CuCdP (F-43m, cubic) by r2SCAN meta-GGA -> total magnetic moment per atom 0.0 μB per atom
Mg2HgZnSe4 (I-42m, tetragonal) by r2SCAN+rVV10 -> total magnetic moment per atom 0.0 μB per atom
CaRh (Cmcm, orthorhombic) by r2SCAN meta-GGA (remark: the magnetic order is undecided) -> total magnetic moment per atom 0.0 μB per atom
Ti3Ru (Immm) by r2SCAN meta-GGA -> total magnetic moment per atom 0.0 μB per atom
Ga2IrO6 (Pnnm, orthorhombic) by r2SCAN meta-GGA -> total magnetic moment per atom 0.0 μB per atom
Mn3Al5 (P4/mmm, tetragonal) by r2SCAN meta-GGA -> total magnetic moment per atom 0.0 μB per atom
MoRu2 (C2/m, monoclinic) by OFR2 -> total magnetic moment per atom 0.0 μB per atom
Li2SrSiS4 (I-42m, tetragonal) by r2SCAN meta-GGA -> total magnetic moment per atom 0.0 μB per atom
CdSb2O5 (Pbca, orthorhombic) by r2SCAN meta-GGA -> total magnetic moment per atom 0.0 μB per atom
La2Au2Cd (P4/mbm, tetragonal) by r2SCAN meta-GGA -> total magnetic moment per atom 0.0 μB per atom
CaY6S8 (Fm-3m) by r2SCAN meta-GGA -> total magnetic moment per atom 0.0 μB per atom
ZnMnTi2O6 (R3, rhombohedral) by r2SCAN+U -> total magnetic moment per atom 0.0 μB per atom
Sr2AgPb2FeO6 (Pnc2, orthorhombic) by r2SCAN+U -> total magnetic moment per atom 0.0 μB per atom
Hf4GaN2 (P6_3/mmc, hexagonal) by r2SCAN meta-GGA -> total magnetic moment per atom 0.0 μB per atom
Hf3Co4Ge2Si2 (Immm, orthorhombic) by r2SCAN meta-GGA -> total magnetic moment per atom 0.2 μB per atom
NaLi3(NH2)4 (I-4, tetragonal) by r2SCAN+rVV10 -> total magnetic moment per atom 0.0 μB per atom
TmNiAl2 (Cmcm, orthorhombic) by r2SCAN meta-GGA (remark: 4f moments left out) -> total magnetic moment per atom 0.0 μB per atom
CuIn3Sb2Te2 (P-4m2, tetragonal) by r2SCAN+rVV10 -> total magnetic moment per atom 0.0 μB per atom
SmGa2 (P6/mmm, hexagonal) by r2SCAN meta-GGA (remark: 4f moments left out) -> total magnetic moment per atom 0.0 μB per atom
La2Al7 (P-3m1, trigonal) by r2SCAN meta-GGA -> total magnetic moment per atom 0.0 μB per atom
BaCoN (Pnma, orthorhombic) by r2SCAN meta-GGA -> total magnetic moment per atom 0.0 μB per atom
HfV2B2 (I4/mmm, tetragonal) by r2SCAN meta-GGA -> total magnetic moment per atom 0.0 μB per atom
3C-aluminium nitride by r2SCAN meta-GGA -> total magnetic moment per atom 0.0 μB per atom
stillwellite-type strontium borophosphate by HSE06 hybrid DFT -> total magnetic moment per atom 0.0 μB per atom
BaSc2Si3O10 (P2_1/m, monoclinic) by r2SCAN meta-GGA -> total magnetic moment per atom 0.0 μB per atom
Ca5P8 (C2/m, monoclinic) by r2SCAN meta-GGA -> total magnetic moment per atom 0.0 μB per atom
SrCu3Sn4O12 (Im-3, cubic) by r2SCAN+U -> total magnetic moment per atom 0.1 μB per atom
Sr2Pt2Ge (C2/c) by r2SCAN meta-GGA -> total magnetic moment per atom 0.0 μB per atom
RbK2(CO3)F (C2, monoclinic) by r2SCAN meta-GGA -> total magnetic moment per atom 0.0 μB per atom
Rb2MnF5 (P4/mmm, tetragonal) by r2SCAN+U -> total magnetic moment per atom 0.0 μB per atom
zinc rhodate spinel by r2SCAN+rVV10 -> total magnetic moment per atom 0.0 μB per atom
Zn2SnS4 (I-42m, tetragonal) by HSE06 hybrid DFT -> total magnetic moment per atom 0.0 μB per atom